DFT results

[DD-r²SCANH with spin-orbit coupling] rhombohedral gallium nitride (GaN) in No. 160: DD-r²SCANH direct–fundamental gap difference Eg,dir − Eg = 0.00 eV
[DD-r²SCANH with spin-orbit coupling] MgHgAuAlO4 in P2/m: DD-r²SCANH direct–fundamental gap difference Eg,dir − Eg = 0.19 eV
[DD-r²SCANH with spin-orbit coupling] olivine Br4Li2Zn: DD-r²SCANH direct–fundamental gap difference Eg,dir − Eg = 0.00 eV
[DD-r²SCANH with spin-orbit coupling] Li2MgTa2Nb2O8 in P2/m: DD-r²SCANH direct–fundamental gap difference Eg,dir − Eg = 0.00 eV
[DD-r²SCANH] orthorhombic magnesium beryllium sulfide (Mg3BeS4) in No. 31: DD-r²SCANH direct–fundamental gap difference Eg,dir − Eg = 0.00 eV
[DD-r²SCANH with spin-orbit coupling] monoclinic strontium molybdenum oxide (SrMo2O7) in No. 15: DD-r²SCANH direct–fundamental gap difference Eg,dir − Eg = 0.02 eV
[DD-r²SCANH with spin-orbit coupling] CsLiZn2Te3 in P42/mmc: DD-r²SCANH direct–fundamental gap difference Eg,dir − Eg = 0.20 eV
[DD-r²SCANH with spin-orbit coupling] tetragonal GeInO6Ta in No. 102: DD-r²SCANH direct–fundamental gap difference Eg,dir − Eg = 0.00 eV
[DD-r²SCANH with spin-orbit coupling] trigonal lead mercury selenide (PbHgSe2) in No. 156: DD-r²SCANH direct–fundamental gap difference Eg,dir − Eg = 0.07 eV
[DD-r²SCANH with spin-orbit coupling] orthorhombic BaI2O6 in No. 60: DD-r²SCANH direct–fundamental gap difference Eg,dir − Eg = 0.12 eV
[DD-r²SCANH with spin-orbit coupling] HfZr2TiO8 in P21: DD-r²SCANH direct–fundamental gap difference Eg,dir − Eg = 0.01 eV
[DD-r²SCANH with spin-orbit coupling] monoclinic As2Cd2GaInSSe2Zn in No. 8: DD-r²SCANH direct–fundamental gap difference Eg,dir − Eg = 0.00 eV
[DD-r²SCANH with spin-orbit coupling] monoclinic bismuth titanium fluoride (BiTiF7) in No. 4: DD-r²SCANH direct–fundamental gap difference Eg,dir − Eg = 0.07 eV
[DD-r²SCANH with spin-orbit coupling] tetragonal hafnium titanium oxide (Hf3TiO8) in No. 121: DD-r²SCANH direct–fundamental gap difference Eg,dir − Eg = 0.17 eV
[DD-r²SCANH] tetragonal Be2O4Si in No. 121: DD-r²SCANH direct–fundamental gap difference Eg,dir − Eg = 0.35 eV
[DD-r²SCANH with spin-orbit coupling] alpha-PbO2-type O2Sn: DD-r²SCANH direct–fundamental gap difference Eg,dir − Eg = 0.00 eV